Calculated properties

Task: estimate the rev-vdW-DF2 result for adsorbed BH$_3$ → adsorbed BH$_2$ + adsorbed H on Ir(111) bearing 2.5 Me-amd ligands per nm² (1.61 nm² cell, Me-amd: N,N'-dimethylacetamidinate) (remark: not checked against measurements).
Answer: reaction energy (each species adsorbed separately) 0.03 eV

Q: What does rev-vdW-DF2//r2SCAN+rVV10 give for the reaction NH2(g) + H* → NH3(g) (abstraction by a radical) at a surface Si atom on H-covered 3C-SiC(001) 2×1 surface (surface cell area 1.52 nm²) (remark: not checked against measurements)?
A: The reaction energy (from the separated reactants to the separated products) is -1.23 eV, the reaction energy (from the separated reactants to the adsorbed products, before desorption) is -1.35 eV and the desorption energy of the gaseous product is 0.12 eV.

Task: estimate the optB88-vdW//rev-vdW-DF2 result for the surface reaction MoF$_2$_ads + H_ads → MoF_ads + HF_ads on Si-terminated Mo$_5$Si$_3$(110) (remark: this method puts whole depositions too far uphill).
Answer: reaction energy (each species adsorbed separately) 1.08 eV

Task: estimate the optB88-vdW//rev-vdW-DF2 result for the reaction H2* → 2 H* on Al/Ir-terminated IrAl(110) precovered with 3.9 Al per nm² (1.02 nm² cell) (remark: not checked against measurements).
Answer: reaction energy (each species adsorbed separately) -1.20 eV

Task: estimate the rev-vdW-DF2 result for CH$_3$OH* + I* → CH$_3$O* + HI* on Mo(111) (remark: not checked against measurements).
Answer: reaction energy (each species adsorbed separately) 1.31 eV

Task: estimate the RPBE//rev-vdW-DF2 result for the reaction CHCHCCHCHCHCC* → CHCCHCHCHCC* + CH* on Rh(100) (remark: not checked against measurements).
Answer: reaction energy (each species adsorbed separately) -0.49 eV

Q: What does rev-vdW-DF2 give for the elementary step *HfNI$_2$ → *HfI$_2$ + *N on the Hf/N-terminated (100) facet of HfN (remark: this method puts whole depositions too far uphill)?
A: The reaction energy (each species adsorbed separately) is 2.57 eV.

Task: estimate the r2SCAN+rVV10 result for the ligand transfer F* + Al(CH3)3 → CH3* + AlF(CH3)2, which hands CH3 to the added Al atom (originally bonded to 5 F; already with 2 CH3 in place of as many F) on α-AlF3(01-12) with one added AlF3 unit (1.92 nm² cell) (remark: not checked against measurements; other bonds change too; the product has a lower form).
Answer: reaction energy (from the separated reactants to the separated products) 1.35 eV and desorption energy of the gaseous product 2.49 eV

Task: estimate the PBE0-D3(BJ) on r2SCAN+rVV10 geometries result for the reaction La-O + HBr → La-Br + H-O of one molecule with one La-O bond in amorphous LaAlO3 (lowest found in a search over such bonds) (remark: the same calculation in r2SCAN+rVV10 missed its lab check on reaction energies; a learned potential made the glass; the search is unsure in glasses with a metal; the attacked bond doesn't fully break).
Answer: reaction energy (from the free gas and the empty glass, negative if favourable) -1.62 eV

Task: estimate the r2SCAN+rVV10 result for the etch step *Zn + *OH + HF(g) + H2O(g) → *Zn-F + H2O(g) + H2O(g) (HF turning OH into H2O, with H2O as the proton's relay) on hydroxylated w-ZnO(0001), bridging OH 5.6 nm⁻² (1.08 nm² supercell) (remark: not checked against measurements; other bonds change too; the polar slab has an unscreened field).
Answer: reaction energy (from the separated reactants to the separated products) -0.32 eV and reaction energy (from the separated reactants to the adsorbed products, before desorption) -2.94 eV

Task: estimate the r2SCAN+rVV10//rev-vdW-DF2 result for the reaction SiClOCH3* → CH3O* + SiCl* on Si-terminated ZrSi2(021) (axes c < a < b) (remark: not checked against measurements).
Answer: reaction energy (each species adsorbed separately) -0.75 eV

Task: estimate the optB88-vdW//rev-vdW-DF2 result for the reaction Ti(CH3)Cl3* + H* → Ti(CH3)Cl2* + HCl* on Al-terminated Al3Ti(110) (remark: this method puts whole depositions too far uphill).
Answer: reaction energy (each species adsorbed separately) 1.75 eV

Q: What does r2SCAN+rVV10 give for the etch step HBr(g) → Br (on 3 Ti) + H (on 3 Ti) (HBr breaking its H-Br bond) on bare TiN(111), ending in Ti (0.93 nm² cell) (remark: not checked against measurements; its electronic state is in doubt; r2SCAN+rVV10's magnetism here may be an artefact)?
A: The reaction energy (from the separated reactants to the product) is -4.05 eV.

Task: estimate the r2SCAN+rVV10 result for the etch step (*Si)(*SiH)SiF2 + HF(g) + HF(g) → (*Si)SiF3 + *SiH2 + HF(g) (HF breaking the Si-Si chain bond, with a second HF as the proton's relay; once the site has reacted with 1 HF) on Si(110) surface with each topmost Si atom bonded to one H atom (1.25 nm² supercell) (remark: not checked against measurements; other bonds change too).
Answer: reaction energy (from the separated reactants to the separated products) -0.77 eV, reaction energy (from the separated reactants to the adsorbed products, before desorption) -1.10 eV and desorption energy of the gaseous product 0.32 eV

Q: What does optB88-vdW//rev-vdW-DF2 give for the reaction CH3CH2I* → CH3CHI* + H* on Ru(0001) precovered with 2.9 CH2CHCH2 per nm² (1.02 nm² cell) (remark: not checked against measurements; an adsorbed state may be short-lived)?
A: The reaction energy (each species adsorbed separately) is 0.45 eV.

Q: What does rev-vdW-DF2 give for the reaction SiH3Cl* → SiH2Cl* + H* on Si-terminated MnP-type RhSi(011) (axes b < a < c) precovered with 4.4 CH2CHCH2 per nm² (1.58 nm² surface supercell) (remark: not checked against measurements; an adsorbed state may be short-lived; the layer rearranges into a higher form than its reference, and a lower one may exist)?
A: The reaction energy (each species adsorbed separately) is -0.70 eV.